Simulation summary

Calculations on the pre-reaction complex of the gas-phase ligand exchange TaHI₄ + BH₃ → TaH₂I₃ + BH₂I (singlet spin state) with ωB97X-D3(BJ) yield a Ta-I distance (bond that the reaction breaks) of 2.64 Å, a Ta-I Mayer bond order (bond that the reaction breaks) of 1.25, a B-H distance (bond that the reaction breaks) of 1.26 Å, a B-H Mayer bond order (bond that the reaction breaks) of 0.58, a Ta-H distance (bond that the reaction forms) of 1.99 Å and a Ta-H Mayer bond order (bond that the reaction forms) of 0.33.